* Ti<sub>2</sub>C (space group C2/m), O incorporated on the C sublattice, 1 out of 12: revPBE (remark: doubtful: it includes the strain energy of another functional's geometry) substitution energy E<sub>sub</sub> -2.92 eV
* TiMg<sub>2</sub>SiO<sub>6</sub> (space group R3), Ga incorporated on the Si sublattice, 1 out of 4: DFT (PBEsol) substitution energy E<sub>sub</sub> 4.81 eV
* β-LiAl (space group Fd-3m), neutral Al vacancy, 32-atom cell: optB88-vdW D(E) averaged from about 0.4 eV below to about 0.4 eV above E<sub>F</sub> 0.184 states/eV per atom
* SnTiS<sub>2</sub>Te<sub>2</sub> (space group P3m1), neutral Te vacancy (next to 3 Ti), 24-atom host supercell, chemical potentials taken from the elemental phases: r²SCAN+D3(BJ) formation enthalpy 2.29 eV
* GaIn<sub>3</sub>As<sub>2</sub>N<sub>2</sub> (space group Pm): PET-MAD-S 1.6 (machine-learned potential) modulus of rigidity (Hill average) 38.79 GPa, Hill-averaged Young's modulus 101.5 GPa, highest phonon frequency at q = 0 for the cell used in the calculation 574.3 1/cm, ΔH<sub>mix</sub> relative to In<sub>3</sub>GaN<sub>4</sub> (Pm) and In<sub>3</sub>GaAs<sub>4</sub> (Pm) 148.8 meV atom⁻¹
* Ga<sub>2</sub>TeSe (space group P3m1): DFT-LDA volume 26.0 Å^3/atom
* Al<sub>5</sub>PAs<sub>4</sub> (space group R3m), (11-20) surface, 6.0-Å-thick slab: PBE+D3 ionisation energy 5.27 eV
* Pb<sub>3</sub>S<sub>2</sub>Se (space group P-3m1), (10-10) surface, 14.6-Å-thick slab: DFT (PBEsol) ionisation energy 4.75 eV
* WTe<sub>2</sub>, In incorporated on the W sublattice in a sheet, 1 out of 12: DFT (PBE) work function Φ 4.47 eV
* MoSeTe (space group P-3m1), 2D sheet, 1 layer thick: DFT-LDA formation energy from the elements -0.45 eV atom⁻¹
* MgO (space group F-43m), (110) surface, 21.2-Å-thick slab: DFT (PBE) surface energy 1.32 J m⁻² [measured: MgO (phase not stated): surface energy 1.2 J/m² (single crystal, 77 K, approximate mean effective surface energy to initiate cleavage, pre-cracked and tested at -196 C, double-cantilever beam cleavage)]
* CdZn<sub>2</sub>Hg<sub>3</sub>S<sub>3</sub>Se<sub>3</sub> (space group P31m), (10-10) surface, 18.5-Å-thick slab: r2SCAN meta-GGA ionisation energy 5.80 eV
* InGa4As4Sb (space group R3m), (11-20) surface, 4.1 Å film: PBE+D3(BJ) (remark: doubtful: it includes the strain energy of another functional's geometry) surface energy 0.58 J m⁻²
* Fe2SSe (space group P4/nmm), under +1.5% of biaxial strain in the (001) plane: DFT (PBE) (remark: doubtful) D(E) averaged from about 0.4 eV below to about 0.4 eV above E<sub>F</sub> 0.690 states/eV per atom
* MgZnSSe (space group P3m1), (11-20) surface, 8.1 Å film: SCAN (remark: doubtful: it includes the strain energy of another functional's geometry) surface energy 0.51 J m⁻²
* Al<sub>2</sub>GaAsSb<sub>2</sub> (space group Imm2): DFT (PBEsol) orientationally averaged effective hole mass (harmonic average) 0.124 m_e, modulus of rigidity (Hill average) 32.10 GPa, Hill-averaged Young's modulus 81.36 GPa, polycrystalline Poisson's ratio ν (Hill average) 0.267, empirically predicted hardness H<sub>V</sub> 4.847 GPa
* TiGeO4 (space group I41/a), neutral Ge vacancy, 24-atom cell: DFT (PBEsol) theoretical widest gap in the density of states around E<sub>F</sub> 1.899 eV, theoretical E<sub>LUMO</sub> − E<sub>HOMO</sub> 0.000 eV
* PdTiSi<sub>2</sub> (space group P2<sub>1</sub>/m): vdW-DF-cx D(E) averaged from about 0.2 eV below to about 0.2 eV above E<sub>F</sub> 0.328 states/eV per atom
* SnNaSb (space group P6<sub>3</sub>mc), (10-10) surface, 14.9-Å-thick slab: DFT (PBEsol) surface energy 0.60 J m⁻²
* Bi<sub>3</sub>Na (space group P6<sub>3</sub>/mmc), (0001) surface, 11.2-Å-thick slab: DFT (PBEsol) mean nearest-neighbour (NN) spacing 3.337 angstrom, extent of the slab's atomic coordinates along the surface normal 8.952 angstrom, shortest interatomic distance 3.304 angstrom
* SnSiO4 (space group Cmmm): GLLB-SC theoretical bandgap 4.59 eV
* cotunnite (PbCl2) (space group Pnma), (010) surface, 6.7 Å film: DFT (PBEsol) ionisation energy 7.24 eV
* GaLaBaO<sub>4</sub> (space group I4mm), (100) surface, 7.9-Å-thick slab: DFT (PBE) surface energy 0.77 J m⁻²
* CuAuPtCo (space group Pmm2), (110) surface, 6.7-Å-thick slab: DFT (PBE) magnetic moment 0.59 μB per atom
* ZrHfGe<sub>2</sub>O<sub>8</sub> (space group I-4m2): DFT (PBEsol) unit cell dimension a 6.677 angstrom, lattice parameter c 6.253 angstrom
* wolframite-type TaScO<sub>4</sub> (space group P2/c), (001) surface, 7.7-Å-thick slab: DFT (PBE) mean nearest-neighbour (NN) spacing 1.938 angstrom, extent of the slab's atomic coordinates along the surface normal 6.801 angstrom, shortest interatomic distance 1.856 angstrom
* CuAu (space group C2/m): DFT (PBE) shortest interatomic distance 2.649 angstrom
* TaNbWP3 (space group P3m1), neutral Nb-on-Ta antisite, 24-atom cell: DFT (PBE) mean radial displacement of the defect's first coordination shell (positive outward) -0.001 angstrom, displacement d<sub>max</sub> of the most displaced host atom 0.004 angstrom
* NiAs-type CrSb (space group P63/mmc), (11-20) surface, 7.9 Å film: DFT (PBEsol) mean nearest-neighbour (NN) spacing 2.651 angstrom, extent of the slab's atomic coordinates along the surface normal 6.109 angstrom, shortest interatomic distance 2.647 angstrom
* rutile HfO2 (space group P42/mnm), neutral Hf vacancy, 24-atom cell: WC total spin magnetic moment of the cell 3.948 μ_B, maximum site-projected spin moment 0.457 μ_B
* MgZnO2 (space group Cmmm), (100) surface, 11.8 Å film: rigid-ion Morse (force field) surface energy 2.90 J m⁻²
* HfSnO4 (space group Cmmm): GLLB-SC theoretical lowest direct band-gap energy E<sub>dir</sub> 4.886 eV